First-principles data

formula, space group, theory, remark, ΔHf [eV atom⁻¹]
CdSc2S4, P1, MACE-MPA-0 (machine-learned potential), -, -1.3
Zn5STe4, I4/mmm, PET-OMat-S (machine-learned potential), -, -0.2
BiInNF, P3m1, r2SCAN+D4, doubtful: it includes the strain energy of another functional's geometry, -0.8
InZr3N4, Pm-3m, SevenNet-0 (machine-learned potential), -, -1.1
Ge2Ga2Se5, P-3m1, DFT-LDA, doubtful: it includes the strain energy of another functional's geometry, -0.3
Gd2Fe17B3, R-3m, PBE+U, -, -0.1
CoMnNd6Mg, Immm, DFT (PBE), -, 0.0
RuV2IrO6, R3, DFT (PBEsol), -, -1.5